Computed values

We ran r²SCAN on Ni2CoTe4 in Imma and found that its bulk modulus B is 88 GPa.
When NbMnB4 in P6/mmm, No. 191 is calculated with r²SCAN, the real dielectric function ε_1(633 nm) is -0.93 and the imaginary part of the dielectric constant at a wavelength of 633 nm is 20.